Calculations on Mn7Ba9O20 [C2/c] with r²SCAN yield a site magnetic moment (max.) of 4.02 μB, a μ_0M_s of 0.00 T and an energetic preference for ferromagnetism over the lowest-lying alternative ordering of -132 meV per magnetic atom.
With r²SCAN, we obtain for the (100) face of Ta3ScC4 [Pm-3m] an E_surf of 1.66 J m⁻².
Calculations on Re2Rb4O9 [C2] (no spin) with r2SCAN0 yield an E_f of -1.92 eV atom⁻¹.
Calculations on Al2SnTe [I-42d] with r²SCAN yield an E_f of -0.16 eV atom⁻¹.
Calculations on α-ZrNI [Pmmn] (temperature: 900, bands: hse06, carriers: electrons, doping: 18) with perturbation theory (r2SCAN) yield a high-frequency dielectric constant used as input to AMSET of 6.0.
With r2SCAN+DMFT at 600 K with J = 0.8 eV and a fixed double counting, we obtain for Pd2V [Immm] (j: 0.8, double counting: fixed, bands: r2scan, kelvin: 600) a relative change in resistivity for a tenfold reduction in the assumed scattering rate of 53 %.
With r²SCAN, we obtain for the (010) face of TiBi2O5 [Cmc2_1] an E_surf of 0.67 J m⁻².
Calculations on Mg4SbBr5 [I4_1/amd] with r2SCAN+rVV10 yield a shear modulus of 21 GPa and an elastic modulus (E) of 51 GPa.